Calculations on a Ti atom (bonded to 5 O at 1.80 to 2.22 Å and 1 N at 2.29 Å; 3.4 Å from the defect's centre; 2.1 Å into the amorphous HfO2 from the electrode's outer plane) at Cl on N's site (in the electrode's outer plane) in a stack of amorphous HfO2 between TiN(001) electrodes with 5.2 more O per nm² with PBEsol ΔSCF on r²SCAN geometries (remark: atoms' shifts narrowly missed their lab check; one small model of the interface; the stack has a lower, rebuilt form; includes a wider rearrangement of the stack; atoms move off their sites; a final state screened by an electron from the metal, up to 1 eV under the poorly screened one) yield an EB(Ti 2p, with defect) − EB(Ti 2p, same atom without defect) of 0.65 eV, an initial-state Ti 2p binding energy shift relative to the same atom in the defect-free structure of 0.58 eV and a final-state term of ΔEB(Ti 2p) relative to the same atom in the defect-free model of 0.07 eV.